Calculated properties

formula & symmetry & case & theory & remark & result \\
\hline
monoclinic LaTeO$_4$F & #12 & - & PBEsol & - & lowest optical phonon at the zone centre (negative if imaginary) 47.66 cm⁻¹ \\
triclinic BaSr$_3$Cu$_4$O$_6$ & #1 & - & r2SCAN & doubtful: two programs disagree under PBEsol & hole mass (harmonic mean over directions) 3.750 m_e \\
tetragonal CaCoMnGe$_2$ & #119 & - & PET-OMat-S (machine-learned potential) & without LO-TO splitting & top optical phonon 279 cm-1 \\
(001)-oriented monoclinic MgHf$_2$S$_4$ surface & #12 & 11.0 Å thick layer & r2SCAN & doubtful & density of states within about 0.2 eV of the Fermi level 0.405 states/eV per atom \\
cubic Cs$_2$RbCrF$_6$ & #225 & - & DD-RSH-CAM & - & net moment 0.3 μB/atom \\
trigonal SnPtS$_4$ & #164 & neutral vacant sulfur site (Va$_{S}$) (site 1 of 4), relative to the pure elements, supercell of 36 atoms & TM & doubtful: it includes the strain energy of another functional's geometry & defect formation energy 1.9 eV \\
(11$\bar{2}$0)-oriented rhombohedral BaAgF$_6$ surface & #166 & 3.8 Å thick layer & r2SCAN & - & density of states within about 0.2 eV of the Fermi level 0.305 states/eV per atom \\
orthorhombic Ba$_2$In$_2$AsP & #31 & - & HSE06 & doubtful: it includes the strain energy of another functional's geometry & energy of mixing from BaInP and BaInAs in the Pnma structure 1.947 meV/atom \\